According to PBEsol, SnSi4C5 [R3m] has a transverse speed of sound in a polycrystal of 5.961 km/s and an elastic Debye temperature of 870.1 K.